When an O atom (bonded to 2 In and 1 Zn; to 2 In and 1 Ga without the defect; 2.59 Å from the defect) at an O vacancy holding one H (charge -1; as H on metal; the missing O was bonded to 2 In and 1 Ga; nearest metals Zn at 1.7 Å, In at 2.0 Å, In at 2.5 Å, Zn at 3.0 Å and Ga at 3.5 Å) in InGaZnO4 quenched into the amorphous state at 270 K ps⁻¹ is calculated with DFT-r2SCAN (remark: not checked against measurements; a learned potential made the glass; it may ionize in a larger cell; metals trap two of the electrons, and in HSE06 such forms are almost never as stable as charge +1; without the cell's charged background, about 0.2 eV higher per unit of positive charge; with the core hole its sign may differ), the initial-state O 1s binding-energy shift (relative to its element's mean in the defect-free film) is -0.49 eV and the initial-state O 1s binding-energy shift (relative to the same atom without the defect) is -0.70 eV.